At the GGA-PBE level, cubic cesium antimonide shows a reciprocal of the direction-averaged inverse hole effective mass of 0.771 m0. According to GGA-PBE, zinc silicon nitride (R3m) (with the lattice vectors of ZnGeN₂) (remark: without LO-TO splitting) has a highest phonon wavenumber at q = 0 (without LO–TO splitting) of 909 cm⁻¹. According to GGA-PBE, a free-standing 2D crystal of Mo₃SeTe₇W has a DOS within ~0.2 eV of E_F of 0.265 states/eV per atom. At the PET-OMat-S (machine-learned potential) level, the ruthenium aluminum gallium oxide Ru₄AlGaO₈ (F-43m) (remark: without LO-TO splitting) shows a highest phonon wavenumber at q = 0 (without LO–TO splitting) of 624 cm⁻¹. At the GGA-PBE level, the niobium vanadium oxide NbVO₄ (Cmmm) shows a total magnetic moment per atom of 0.32 μB/atom. At the r²SCAN level, intermetallic FeCu₂PtNi₄ (P4mm) shows a calculated E_g of 0.00 eV. According to rev-vdW-DF2, ZrPtS4 (P2/m) has an average electron effective mass of 0.42 m0. According to GGA-PBEsol, Ag5In3Sb4 (Pmm2) (+1.8% shear strain between [001] and [010]) has an energy difference ΔE with respect to the unstrained lattice of 0.385 meV atom⁻¹ and a shear stress of 0.294 GPa. At the PW91 level, a sheet of WMoS2Se2 (+2.25% biaxial strain in its plane) shows a reciprocal of the direction-averaged inverse hole effective mass of 2.309 m0, an energy difference ΔE with respect to the unstrained lattice of 13.37 meV atom⁻¹ and an average in-plane stress σ_2D (+ tensile, − compressive) of 3.130 N/m. Experiment gives unstrained ZnTe (cubic, F-43m) a band gap of 2.26 eV (300 K). At the GW (G0W0 from PBE) level, ZnTe (F-43m) (+2% biaxial strain in the (001) plane) shows a calculated E_g of 1.74 eV. According to GGA-PBE, the indium aluminum nitride InAlN₂ (P3m1) (+1% strain applied along the [0001] axis) (remark: doubtful) has a static dielectric constant ε_0 of 11.6. In the lab, unstrained Sb2Te3 (tetradymite, R-3m) shows a band gap of 0.3 eV (298 K). According to HSE06, antimony(III) telluride (R-3m) (+0.75% strain applied along the [11-20] axis) (remark: doubtful: the step to a band edge, which was taken from another method's bands, may not hold here) has a calculated E_g of 0.00 eV.